Relaxed structures from a DFT study of O on P's site at the P core of the 90° Shockley partial in InP (F-43m)

They can include metastable forms and reference structures, such as a clean host or a free molecule. Learned potentials proposed many of the starting structures, and made any amorphous part.

The defect in the dipole's cell (In288OP287, charge -3), relaxed in r2SCAN:
576
Lattice="20.4103 -20.5032 0.021 22.9027 20.5032 -0.0398 0 0 16.707" pbc="T T T"
P 21.218 -17.528 0.017
In 23.608 -16.663 0.019
P 16.256 -14.13 0.015
P 23.507 -14.103 0.01
In 18.67 -13.266 0.014
P 11.413 -10.718 0.022
P 18.665 -10.698 0.01
In 21.079 -9.837 0.006
P 21.131 -7.275 0.007
P 28.286 -7.276 -0.001
In 8.957 -6.382 0.021
In 16.33 -6.413 0.001
In 23.542 -6.404 0.002
In 30.685 -6.438 0.011
P 16.482 -3.855 -0.003
P 30.747 -3.909 0.002
P 37.653 -3.876 0.027
P 8.86 -3.823 0.022
P 23.68 -3.848 0.001
In 3.971 -2.985 0.013
In 18.929 -2.995 0.002
P 19.355 -0.459 -0.004
In 1.119 0.419 0.011
In 8.194 0.405 0.041
P 36.818 2.887 -0.017
P 22.065 2.985 -0.006
P 29.326 2.957 -0.01
In 31.844 3.662 0.018
In 39.221 3.796 -0.024
In 17.377 3.904 -0.003
In 24.489 3.853 -0.004
P 31.876 6.281 0.005
P 17.441 6.447 0
P 24.599 6.413 -0.005
In 34.299 7.179 -0.01
In 19.833 7.288 -0.008
In 27.024 7.258 0.001
P 19.841 9.836 -0.006
P 27.054 9.822 -0.006
In 15.032 10.679 0.007
In 22.237 10.695 -0.012
In 29.48 10.665 0.005
P 14.98 13.222 0.031
P 22.185 13.248 -0.018
P 29.447 13.232 -0.012
In 17.36 14.093 -0.003
In 24.588 14.102 -0.02
P 24.466 16.657 -0.033
In 19.599 17.525 -0.02
In 33.119 -3.005 0.118
P 3.55 -0.445 0.075
P 33.68 -0.572 0.171
In 14.545 0.595 0.203
In 12.056 0.598 1.471
P 12.756 -3.732 1.935
In 12.673 -6.315 2.034
P 29.984 -0.487 2.035
In 40.84 0.42 2.024
P 11.424 3.043 2.018
In 6.755 3.899 2.038
In 13.785 3.951 2.048
In 9.068 7.294 2.031
P 20.843 16.645 2.049
P 22.858 20.056 2.047
P 17.604 -17.524 2.093
In 20.007 -16.666 2.101
P 19.905 -14.106 2.098
P 27.086 -14.057 2.07
In 15.013 -13.298 2.106
In 22.308 -13.25 2.096
P 15.033 -10.708 2.099
P 22.282 -10.691 2.093
P 29.455 -10.67 2.075
In 31.867 -9.872 2.081
In 10.219 -9.796 2.112
In 17.456 -9.84 2.101
In 24.681 -9.822 2.092
P 17.515 -7.269 2.105
P 24.717 -7.269 2.09
P 31.856 -7.344 2.079
P 10.235 -7.2 2.105
In 19.941 -6.413 2.098
In 27.12 -6.415 2.084
P 20.092 -3.852 2.106
P 27.219 -3.866 2.078
P 5.234 -3.825 2.112
In 22.521 -2.974 2.091
In 29.62 -3.014 2.072
In 7.653 -2.921 2.147
In 15.281 -2.937 2.065
In 36.516 -2.917 2.127
P 35.977 -0.458 2.13
P 15.903 -0.447 2.123
P 22.892 -0.43 2.094
In 4.795 0.429 2.139
In 18.276 0.421 2.114
In 25.323 0.449 2.061
P 4.395 2.976 2.08
P 18.503 2.979 2.085
P 25.688 2.994 2.085
In 35.543 3.642 2.09
In 28.154 3.826 2.092
In 20.898 3.851 2.089
P 35.505 6.273 2.077
P 21.004 6.409 2.083
P 28.237 6.395 2.089
P 13.838 6.484 2.077
In 30.694 7.184 2.106
In 16.241 7.283 2.081
In 23.408 7.276 2.084
P 16.238 9.826 2.085
P 23.438 9.836 2.079
P 30.712 9.783 2.086
In 18.631 10.681 2.079
In 25.85 10.694 2.081
P 18.579 13.225 2.071
P 25.816 13.256 2.073
In 20.963 14.097 2.067
In 28.234 14.116 2.079
In 23.223 17.511 2.051
In 34.221 -6.431 2.165
P 33.04 2.811 2.16
P 34.173 -3.907 2.259
P 7.25 -0.38 2.259
In 32.476 0.246 2.257
P 12.317 -0.424 3.86
In 37.354 0.397 4.018
P 30.654 -4.055 4.142
In 11.647 -2.892 4.094
In 28.856 0.411 4.084
P 14.917 2.975 4.123
P 7.876 3.107 4.15
In 39.291 3.838 4.149
In 10.265 3.946 4.118
P 10.258 6.487 4.122
P 24.449 16.648 4.144
In 19.666 17.519 4.149
P 21.223 -17.521 4.19
In 23.62 -16.665 4.191
P 16.289 -14.1 4.189
P 23.507 -14.108 4.185
In 18.7 -13.248 4.187
In 25.901 -13.248 4.176
P 11.421 -10.703 4.198
P 18.682 -10.686 4.185
P 25.858 -10.696 4.177
In 28.256 -9.86 4.167
In 13.832 -9.788 4.177
In 21.093 -9.831 4.182
P 21.143 -7.272 4.181
P 28.256 -7.323 4.172
P 13.861 -7.197 4.158
In 30.67 -6.567 4.169
In 16.31 -6.376 4.189
In 23.55 -6.399 4.177
In 9.035 -6.255 4.196
P 37.724 -3.891 4.167
P 16.43 -3.81 4.199
P 23.691 -3.845 4.177
P 9.072 -3.644 4.205
In 3.946 -2.992 4.188
In 18.898 -2.972 4.189
In 26.103 -2.979 4.166
P 3.553 -0.448 4.181
P 26.445 -0.435 4.167
P 39.789 -0.438 4.166
In 1.14 0.429 4.158
In 14.713 0.4 4.199
In 21.766 0.437 4.211
P 29.356 2.941 4.188
P 22.077 2.988 4.178
P 36.891 2.951 4.174
In 17.306 3.836 4.161
In 24.499 3.859 4.172
P 31.89 6.292 4.216
P 17.402 6.395 4.168
P 24.614 6.423 4.171
In 34.312 7.201 4.159
In 12.655 7.304 4.167
In 19.8 7.255 4.166
In 27.039 7.28 4.171
P 12.644 9.839 4.168
P 19.824 9.809 4.162
P 27.081 9.85 4.166
In 15.049 10.651 4.18
In 22.22 10.681 4.164
In 29.514 10.705 4.166
P 15.025 13.184 4.197
P 22.175 13.236 4.154
P 29.516 13.294 4.158
In 17.397 14.076 4.166
In 24.575 14.094 4.156
P 19.34 -0.437 4.253
In 31.884 3.681 4.259
In 32.957 -3.086 4.356
In 8.364 0.589 4.389
P 32.296 -0.612 4.968
In 10.848 0.591 5.659
P 30.266 -0.618 5.959
P 36.28 -0.474 6.145
In 29.631 -3.099 6.221
In 36.551 -3.021 6.242
In 40.941 0.447 6.236
P 11.43 3.042 6.182
In 28.146 3.844 6.246
In 13.819 3.868 6.227
P 13.831 6.425 6.24
In 9.068 7.289 6.224
In 25.843 10.685 6.25
P 18.599 13.202 6.244
P 25.805 13.244 6.244
In 20.98 14.09 6.249
In 28.222 14.098 6.237
P 20.871 16.641 6.237
In 23.249 17.517 6.243
P 22.95 20.072 6.249
P 17.621 -17.511 6.289
In 20.027 -16.658 6.287
P 19.913 -14.097 6.281
P 27.084 -14.061 6.28
In 15.071 -13.237 6.276
In 22.317 -13.246 6.277
P 15.055 -10.664 6.264
P 22.286 -10.686 6.274
P 29.455 -10.67 6.26
In 31.86 -9.852 6.283
In 10.22 -9.79 6.283
In 17.48 -9.821 6.272
In 24.685 -9.818 6.263
P 17.534 -7.259 6.264
P 24.721 -7.265 6.267
P 31.856 -7.318 6.285
P 10.234 -7.196 6.284
In 34.256 -6.504 6.311
In 19.958 -6.405 6.27
In 27.128 -6.428 6.263
In 12.672 -6.313 6.27
P 5.211 -3.85 6.268
P 27.223 -3.878 6.261
P 20.111 -3.849 6.265
P 12.742 -3.726 6.276
In 22.539 -2.974 6.27
In 7.619 -2.927 6.271
In 15.247 -2.918 6.309
P 7 -0.437 6.322
P 22.955 -0.435 6.283
In 4.63 0.423 6.308
In 18.106 0.433 6.323
In 25.374 0.455 6.28
P 4.381 2.983 6.269
P 18.473 2.979 6.257
P 25.692 3.004 6.264
In 20.879 3.845 6.255
In 35.673 3.82 6.271
In 6.753 3.891 6.265
P 20.993 6.405 6.256
P 28.236 6.409 6.263
P 35.561 6.391 6.26
In 30.686 7.218 6.282
In 16.227 7.26 6.258
In 23.398 7.272 6.251
P 16.239 9.806 6.267
P 23.43 9.831 6.252
P 30.708 9.806 6.263
In 18.635 10.658 6.253
P 34.224 -3.972 6.36
P 15.647 -0.379 6.426
P 33.251 2.904 6.376
In 33.941 0.412 6.641
P 10.578 -0.439 8.034
In 29.2 0.418 8.23
In 37.401 0.388 8.228
In 28.285 -9.799 8.346
P 13.896 -7.241 8.336
P 37.729 -3.932 8.32
In 26.135 -2.952 8.348
In 11.273 -2.91 8.267
P 39.801 -0.452 8.323
P 26.68 -0.426 8.286
In 21.771 0.44 8.348
P 7.933 2.984 8.332
P 22.062 2.992 8.346
P 29.404 2.97 8.311
P 14.997 3.108 8.338
In 39.297 3.841 8.348
In 10.291 3.903 8.282
In 17.371 3.908 8.35
In 24.483 3.865 8.341
P 24.593 6.423 8.345
P 10.254 6.451 8.307
P 17.437 6.45 8.348
In 12.653 7.271 8.328
In 19.829 7.289 8.347
In 27.019 7.265 8.346
P 12.645 9.813 8.342
P 19.84 9.837 8.349
P 27.051 9.828 8.343
In 22.237 10.694 8.344
In 29.476 10.675 8.344
P 22.191 13.247 8.342
P 29.443 13.241 8.336
In 17.406 14.033 8.332
In 24.593 14.102 8.339
P 24.476 16.656 8.335
In 19.667 17.496 8.325
P 21.228 -17.519 8.383
In 23.619 -16.654 8.378
P 16.284 -14.096 8.373
P 23.517 -14.093 8.368
In 18.7 -13.244 8.372
In 25.899 -13.191 8.354
P 11.419 -10.688 8.38
P 18.681 -10.678 8.366
P 25.881 -10.642 8.354
In 13.842 -9.817 8.361
In 21.095 -9.822 8.363
P 21.148 -7.26 8.363
P 28.317 -7.248 8.354
In 8.955 -6.378 8.374
In 16.336 -6.403 8.358
In 23.561 -6.39 8.359
In 30.722 -6.403 8.366
P 8.857 -3.819 8.376
P 16.487 -3.847 8.353
P 23.716 -3.831 8.357
P 30.804 -3.844 8.357
In 3.98 -2.985 8.374
In 18.934 -2.987 8.36
P 19.362 -0.451 8.354
P 3.579 -0.443 8.449
In 1.162 0.432 8.409
In 8.188 0.406 8.396
P 36.892 2.928 8.362
In 31.91 3.71 8.432
P 31.894 6.313 8.375
In 34.312 7.221 8.353
In 15.047 10.639 8.36
P 15.018 13.178 8.39
In 33.238 -3.104 8.521
In 14.537 0.596 8.558
P 34.019 -0.652 9.077
In 12.051 0.598 9.825
P 36.012 -0.633 10.11
P 12.755 -3.728 10.289
P 27.088 -14.049 10.428
P 22.293 -10.681 10.45
P 29.452 -10.659 10.434
In 31.858 -9.854 10.446
In 24.693 -9.809 10.448
P 24.737 -7.255 10.445
In 27.141 -6.395 10.441
In 12.675 -6.31 10.391
P 27.258 -3.842 10.438
In 36.565 -3.131 10.422
In 22.54 -2.965 10.441
In 15.281 -2.934 10.419
P 30.097 -0.47 10.438
P 22.962 -0.425 10.423
In 25.423 0.44 10.372
P 4.399 2.98 10.441
P 11.422 3.042 10.372
P 18.5 2.985 10.437
P 25.696 2.994 10.412
In 35.541 3.665 10.449
In 28.155 3.816 10.413
In 6.758 3.906 10.396
In 13.783 3.948 10.403
In 20.895 3.859 10.441
P 35.506 6.283 10.43
P 21 6.416 10.439
P 28.237 6.391 10.421
P 13.839 6.48 10.433
In 30.674 7.235 10.443
In 9.068 7.302 10.389
In 16.245 7.271 10.44
In 23.405 7.28 10.439
P 16.246 9.812 10.449
P 23.436 9.839 10.437
P 30.704 9.819 10.432
In 18.636 10.672 10.44
In 25.849 10.694 10.435
P 18.588 13.218 10.441
P 25.816 13.256 10.433
In 20.972 14.09 10.431
In 28.234 14.117 10.434
P 20.851 16.64 10.425
In 23.232 17.511 10.42
P 22.862 20.057 10.429
P 17.625 -17.515 10.474
In 20.029 -16.656 10.472
P 19.912 -14.097 10.461
In 15.02 -13.294 10.463
In 22.317 -13.24 10.456
P 15.036 -10.704 10.455
In 10.219 -9.783 10.472
In 17.46 -9.836 10.456
P 17.521 -7.265 10.459
P 31.844 -7.317 10.455
P 10.235 -7.19 10.461
In 34.246 -6.541 10.53
In 19.949 -6.407 10.452
P 5.235 -3.824 10.475
P 20.109 -3.845 10.456
In 29.664 -3.002 10.455
In 7.655 -2.921 10.506
P 15.9 -0.445 10.475
In 4.805 0.433 10.515
In 18.272 0.427 10.465
In 40.854 0.435 10.453
P 34.222 -4.018 10.634
P 7.258 -0.379 10.621
P 33.039 2.812 10.587
In 32.516 0.264 10.884
P 12.318 -0.423 12.214
In 11.648 -2.891 12.449
P 39.558 -0.451 12.449
P 16.259 -14.137 12.548
P 23.515 -14.097 12.543
In 18.675 -13.269 12.547
In 25.908 -13.227 12.533
P 18.672 -10.702 12.539
P 25.877 -10.671 12.533
In 13.83 -9.792 12.536
In 21.085 -9.837 12.537
In 28.274 -9.811 12.527
P 21.145 -7.276 12.534
P 28.296 -7.264 12.531
P 13.862 -7.201 12.512
In 16.31 -6.378 12.543
In 23.553 -6.396 12.531
In 30.701 -6.433 12.546
P 30.744 -3.891 12.548
P 16.431 -3.811 12.549
P 23.704 -3.842 12.526
In 18.9 -2.971 12.535
In 26.12 -2.967 12.531
P 3.543 -0.449 12.547
P 26.492 -0.426 12.504
In 37.013 0.315 12.524
In 1.128 0.427 12.545
In 21.784 0.433 12.53
In 28.923 0.427 12.533
P 36.834 2.893 12.513
P 14.92 2.974 12.476
P 22.081 2.986 12.519
P 29.322 2.975 12.525
P 7.878 3.107 12.504
In 17.309 3.836 12.518
In 39.251 3.794 12.512
In 10.267 3.946 12.473
In 24.505 3.851 12.512
P 17.405 6.395 12.53
P 24.615 6.416 12.517
P 31.863 6.369 12.548
P 10.258 6.487 12.475
In 34.308 7.198 12.525
In 12.654 7.302 12.519
In 19.801 7.259 12.528
In 27.041 7.27 12.515
P 12.643 9.836 12.519
P 19.823 9.815 12.531
P 27.081 9.842 12.516
In 15.054 10.625 12.547
In 22.221 10.682 12.525
In 29.508 10.714 12.524
P 22.172 13.237 12.524
P 29.515 13.3 12.515
In 17.391 14.069 12.533
In 24.574 14.093 12.518
P 24.444 16.647 12.514
In 19.633 17.523 12.503
P 21.233 -17.52 12.557
In 23.629 -16.656 12.552
P 11.421 -10.705 12.551
In 9.036 -6.253 12.554
P 37.698 -3.895 12.561
P 9.074 -3.643 12.562
In 3.942 -2.993 12.551
P 19.351 -0.437 12.59
In 14.713 0.4 12.552
In 31.804 3.797 12.611
P 15.031 13.151 12.581
In 33.088 -2.921 12.651
O 32.989 -0.787 12.653
In 8.372 0.59 12.748
In 10.853 0.592 14.016
P 11.435 3.043 14.536
P 17.589 -17.537 14.638
In 19.998 -16.678 14.638
P 19.896 -14.114 14.635
P 27.084 -14.061 14.633
In 15.009 -13.304 14.633
In 22.302 -13.253 14.63
P 15.031 -10.714 14.616
P 22.282 -10.691 14.626
P 29.451 -10.669 14.612
In 17.454 -9.85 14.625
In 10.221 -9.796 14.64
In 24.682 -9.813 14.616
In 31.853 -9.848 14.626
P 17.521 -7.282 14.616
P 24.725 -7.259 14.62
P 31.837 -7.318 14.632
P 10.235 -7.2 14.638
In 34.217 -6.461 14.648
In 19.945 -6.419 14.619
In 27.13 -6.397 14.62
In 12.672 -6.317 14.624
P 5.213 -3.854 14.625
P 20.1 -3.862 14.612
P 27.245 -3.848 14.622
P 12.745 -3.728 14.629
In 22.527 -2.984 14.612
In 29.642 -2.963 14.633
In 36.504 -2.96 14.637
In 7.62 -2.929 14.626
P 30.132 -0.462 14.563
P 35.85 -0.516 14.577
P 22.93 -0.444 14.615
In 32.769 0.111 14.616
In 25.343 0.449 14.599
In 40.758 0.399 14.571
P 33.039 2.764 14.605
P 4.387 2.982 14.624
P 18.48 2.976 14.61
P 25.677 2.998 14.611
In 35.505 3.647 14.612
In 20.889 3.838 14.605
In 28.126 3.845 14.616
In 6.757 3.892 14.619
In 13.823 3.868 14.58
P 35.502 6.272 14.604
P 13.835 6.423 14.591
P 20.999 6.399 14.61
P 28.228 6.411 14.615
In 30.671 7.236 14.647
In 9.066 7.291 14.574
In 16.23 7.261 14.621
In 23.407 7.262 14.606
P 16.239 9.806 14.64
P 23.435 9.823 14.607
P 30.703 9.819 14.619
In 18.628 10.676 14.618
In 25.848 10.676 14.605
P 18.577 13.224 14.626
P 25.807 13.236 14.599
In 20.959 14.105 14.608
In 28.222 14.093 14.597
P 20.828 16.657 14.602
In 23.212 17.524 14.597
P 22.827 20.071 14.579
P 34.177 -3.942 14.697
In 15.249 -2.92 14.66
P 7.004 -0.438 14.676
In 4.635 0.422 14.663
In 18.116 0.429 14.666
P 15.653 -0.38 14.776
P 10.583 -0.441 16.389
In 11.275 -2.912 16.62
In 28.945 0.411 16.621
In 10.294 3.904 16.634
In 25.889 -13.203 16.705
P 25.866 -10.657 16.706
In 13.833 -9.835 16.709
In 28.269 -9.818 16.699
P 13.891 -7.256 16.686
In 26.091 -2.966 16.698
P 26.489 -0.429 16.684
P 39.616 -0.444 16.674
In 37.081 0.289 16.678
In 21.762 0.435 16.691
P 7.937 2.983 16.683
P 15.001 3.109 16.692
P 10.256 6.451 16.655
In 12.656 7.271 16.675
P 12.645 9.81 16.68
